DFT results

NbGeTe4, neutral Ge vacancy (V_Ge) in a sheet, 36-atom cell | r2SCAN | density of states within about 0.4 eV of the Fermi level 0.347 states/eV per atom
LaCu2GeSi (I4mm), neutral Cu-on-Si antisite, 25-atom cell | PBEsol | density of states within about 0.4 eV of the Fermi level 0.353 states/eV per atom
Zr2Nb2CN (P4mm) | HSE06 | density of states within about 0.4 eV of the Fermi level 0.446 states/eV per atom | shear modulus (Hill average) 97.53 GPa | Young's modulus (Hill average) 251.8 GPa | elastic constant C11 366.1 GPa | elastic constant C12 124.7 GPa | elastic constant C13 128.2 GPa
FePt2Ni (P4/mmm), substitutional Ta impurity at the Pt site (Ta_Pt), 1 in 16 | r2SCAN | density of states within about 0.4 eV of the Fermi level 0.644 states/eV per atom | spin polarisation near the Fermi level -51.64 % | net spin moment of the cell 37.58 μB | largest spin moment on one atom 3.475 μB
CuSbF6 (Fm-3m), neutral interstitial Cu (Cu_i), 32-atom cell | LDA | density of states within about 0.4 eV of the Fermi level 0.479 states/eV per atom | spin polarisation near the Fermi level -10.44 % | net spin moment of the cell 0.143 μB | largest spin moment on one atom 0.140 μB
Co2PdNiTe6 (R3), neutral Te vacancy (V_Te) (site 2 of 2), 30-atom cell | SG4 | density of states within about 0.4 eV of the Fermi level 0.721 states/eV per atom
Sn2SbTe3Se (C2) | PBEsol | density of states within about 0.4 eV of the Fermi level 0.366 states/eV per atom | energy of mixing from Sn2SbSe4 and Sn2SbTe4 in the Fdd2 structure 14.94 meV/atom
SrRhGeSi2 (I4mm), neutral Sr vacancy, 25-atom cell | PBEsol | density of states within about 0.4 eV of the Fermi level 0.441 states/eV per atom